Computed values

| Crystal | System | Theory | Remark | Result |
|---|---|---|---|---|
| surface decomposition of TaCl₄* to TaCl₃* + Cl* on the Al termination of Al₃Ta(110) | - | harmonic transition-state theory on optB88-vdW//rev-vdW-DF2 | the same calculation in rev-vdW-DF2 missed its lab check on barriers | log₁₀(k_−1/s⁻¹), reverse step, per site with θ = 1 for each reacting adsorbate, T = 300 °C 8.4 |
| gas-phase reaction NH3 + cyclo[NHSiH2NHSiH2] → NH2SiH2NHSiH2NH2 | second reactant: a molecular model of a silazane ring of two Si; surface modeled: silicon nitride | ωB97M-V//ωB97X-D3(BJ) | not checked against measurements; a structure keeps a stray imaginary mode | singlet TS enthalpy relative to isolated reactants (T = 298 K) 61.9 kJ/mol |
| substrate-free ultrathin film of anatase-type TiO₂ (parent space group I41/amd, (001) orientation, 6 cation layers) | no adsorbates | one-shot HSE06 on r²SCAN+rVV10 orbitals and geometries | not checked against measurements; these methods wrongly put other TiO2 phases below rutile | energy difference ΔE relative to the bulk tetragonal rutile (P42/mnm) phase 231.0 meV per cation; parent-crystal energy referenced to the bulk P42/mnm rutile phase -90.5 meV per cation |
| monoclinic HfO₂, space group P21/c, doped with calcium (3.12% of cation sites) and containing 1.56% compensating oxygen vacancies | Hf₃₁CaO₆₃ SQS supercell, one configuration, matched to the polar phase's (111) plane at -2% biaxial strain, own lowest-energy orientation | HSE06 on r²SCAN+rVV10 geometries | not checked against measurements; the monoclinic phase is strongly distorted | E_HOMO − E_HOMO(polar Pca2_1 film), anion-aligned 0.02 eV; conduction band minimum relative to that of the polar Pca21 film (aligned at the anions) 0.25 eV |